Simulation summary

A neutral vacant Sn site in orthorhombic SnGeO4 (Pnc2, #30) (24-atom cell) was studied in PBE+D3, where its net spin moment of the cell equals 4 μB and its largest spin moment on one atom equals 0.597 μB. Substitutional P (site 1 of 2) in graphite (C) (P6_3/mmc, #194) (1 in 48) was studied in DFT-r2SCAN (remark: doubtful), where its net spin moment of the cell equals 0.265 μB and its largest spin moment on one atom equals 0.018 μB. Sn on the P site in tetragonal Li2ZnCdP2 (P-4m2, #115) (12.5% Sn) was studied in DFT-PBE (remark: doubtful), where its net spin moment of the cell equals 0.098 μB and its largest spin moment on one atom equals 0.020 μB. Within HSE06+D3(BJ)-ATM, Ti on the Nb site (site 2 of 2) in monoclinic LaYNb2O8 (C2, #5) (1 in 4) (remark: doubtful) is found to have a net spin moment of the cell of 1 μB and a largest spin moment on one atom of 0.330 μB. Within PBE+D3(BJ), Sb on the Te site in trigonal InGa3TeSe3 (P3m1, #156) (1 in 4) (remark: doubtful: the moment doesn't fit the electron count, so bands are partly filled on this k-mesh) is found to have a net spin moment of the cell of 0.667 μB and a largest spin moment on one atom of 0.146 μB. Within PBE+D3(BJ), a neutral vacant S site (site 2 of 3) in trigonal TiSnS3Se (P3m1, #156) (24-atom cell) (remark: doubtful: the moment doesn't fit the electron count, so bands are partly filled on this k-mesh) is found to have a net spin moment of the cell of 1.836 μB and a largest spin moment on one atom of 0.406 μB. I on the Te site (site 2 of 3) in tetragonal Cd2Zn3Te5 (I-4m2, #119) (20% I) was studied in LAK (remark: doubtful), where its net spin moment of the cell equals 0.952 μB. Within DFT-HSE06, N on the O site (1-fold site) in tetragonal VMoO5 (P4/n, #85) (10% N) is found to have a net spin moment of the cell of 1 μB and a largest spin moment on one atom of 0.984 μB. Within DFT-PBE, a neutral Al vacancy (site 3 of 3) in GaAlP2 (P3m1) (36-atom cell) (remark: doubtful) is found to have a net spin moment of the cell of 0.924 μB. Within r²SCAN+D3(BJ), the neutral H interstitial in tetragonal HfZrSi2O8 (I-4m2, #119) (36-atom cell) (remark: doubtful: the moment doesn't fit the electron count, so bands are partly filled on this k-mesh) is found to have a net spin moment of the cell of 0.895 μB and a largest spin moment on one atom of 0.306 μB. Neutral interstitial Ga in rhombohedral AlGaF6 (R-3, #148) (32-atom cell) was studied in WC (remark: doubtful), where its net spin moment of the cell equals 0.008 μB and its largest spin moment on one atom equals 0.000 μB. Li on the Be site in trigonal BeZnSeTe (P3m1, #156) (1 in 9) was studied in DFT-PBE (remark: doubtful), where its net spin moment of the cell equals 0.000 μB and its largest spin moment on one atom equals 0.000 μB.